Compound & Symmetry & Functional & Result & observed \\
\hline
ReBeGa$_{2}$ & I4/mmm & r²SCAN & density 10.66 g/cm³; energy above the convex hull of competing phases 274 meV atom⁻¹; atomization energy per atom 4.22 eV atom⁻¹; D(E$_{F}$) 0.24 per eV per atom & - \\
ScZrTc2 & Fm-3m & r²SCAN & density 8.01 g/cm³; energy above the convex hull of competing phases 109 meV atom⁻¹; atomization energy per atom 5.78 eV atom⁻¹; D(E$_{F}$) 0.95 per eV per atom & - \\
Ag$_{3}$AuBr$_{4}$ & P$\bar{4}$2m & vdW-DF-cx & density 6.91 g/cm³; energy above the convex hull of competing phases 114 meV atom⁻¹ & - \\
BaAu$_{4}$Sb$_{2}$ & R$\bar{3}$m & r2SCAN+rVV10 & density 11.49 g/cm³; atomization energy per atom 3.67 eV atom⁻¹; D(E$_{F}$) 0.226 per eV per atom & - \\
BaNiIn$_{2}$ & Cmcm & r²SCAN & density 6.59 g/cm³; atomization energy per atom 3.22 eV atom⁻¹; D(E$_{F}$) 0.75 per eV per atom & - \\
LaCuTe$_{2}$ & P3m1 & r2SCAN+rVV10 & density 6.29 g/cm³; energy above the convex hull of competing phases 116 meV atom⁻¹; atomization energy per atom 4.46 eV atom⁻¹ & - \\
Cu$_{2}$MnSb & R$\bar{3}$m & r²SCAN & density 7.93 g/cm³; energy above the convex hull of competing phases 270 meV atom⁻¹; atomization energy per atom 3.24 eV atom⁻¹; D(E$_{F}$) 0.39 per eV per atom & - \\
SrIr2As2 & I4/mmm & GGA-PBEsol & density 10.52 g/cm³; D(E$_{F}$) 0.42 per eV per atom & - \\
magnesium cyanamide & R$\bar{3}$m & r2SCAN+rVV10 & density 2.48 g/cm³; energy above the convex hull of competing phases -324 meV atom⁻¹; atomization energy per atom 5.57 eV atom⁻¹ & - \\
BiRhTe & P2$_{1}$3 & r²SCAN & density 10.31 g/cm³; energy above the convex hull of competing phases -73 meV atom⁻¹; atomization energy per atom 3.75 eV atom⁻¹ & BiRhTe (pyrite type): density 10.61 g/cm³ (298 K, X-ray density) \\
Li$_{6}$NiSi$_{2}$ & P3m1 & r²SCAN & density 2.21 g/cm³; energy above the convex hull of competing phases 74 meV atom⁻¹; atomization energy per atom 2.84 eV atom⁻¹; D(E$_{F}$) 0.31 per eV per atom & - \\
LuHBr & R$\bar{3}$m & r2SCAN+rVV10 & density 7.64 g/cm³; energy above the convex hull of competing phases -52 meV atom⁻¹; atomization energy per atom 4.16 eV atom⁻¹; D(E$_{F}$) 0.12 per eV per atom & - \\